Formula  System  Method  Remark  Result
P42/nmc-phase HfO₂ whose cation sites are 6.25% La and whose O sites are 1.56% vacant, the vacancies compensating the dopant  ε_xx = ε_yy = -3% referred to the polar phase's (001) plane, this phase's own lowest-energy orientation, one SQS realization, Hf₃₀La₂O₆₃  r2SCAN+rVV10  the tetragonal cell is distorted, and is tetragonal only on average  mean Bader net atomic charge on lanthanum 2.14 e; mean Bader net atomic charge on hafnium 2.72 e; mean Bader net atomic charge on oxygen -1.36 e
P42/nmc-phase Hf₀.₅Zr₀.₅O₂ whose cation sites are 6.25% La and whose O sites are 1.56% vacant, the vacancies compensating the dopant  ε_xx = ε_yy = -3% referred to the polar phase's (001) plane, this phase's own lowest-energy orientation, one SQS realization, Hf₁₅Zr₁₅La₂O₆₃  r2SCAN+rVV10  the tetragonal cell is distorted, and is tetragonal only on average  mean Bader net atomic charge on lanthanum 2.14 e; mean Bader net atomic charge on hafnium 2.72 e; mean Bader net atomic charge on zirconium 2.69 e; mean Bader net atomic charge on oxygen -1.35 e
polar Pca2₁ phase of ZrO₂ with 3.12 cat.% La and Cl on 1.56% of anion sites  0 GPa, Zr₃₁LaO₆₃Cl quasirandom supercell, single configuration  r2SCAN+rVV10  -  mean Bader net atomic charge on lanthanum 2.16 e; mean Bader net atomic charge on zirconium 2.68 e; mean Bader net atomic charge on oxygen -1.34 e; mean Bader net atomic charge on chlorine -0.69 e
12.5 cat.% La-doped ZrO₂ in the m-phase (P21/c) with 3.12% of its O sites vacant for charge balance and the dopants progressively filling adjoining cation layers perpendicular to the b direction of the ferroelectric cell  Zr₂₈La₄O₆₂ cell at its equilibrium lattice parameters  r2SCAN+rVV10  -  mean Bader net atomic charge on lanthanum 2.13 e; mean Bader net atomic charge on zirconium 2.67 e; mean Bader net atomic charge on oxygen -1.34 e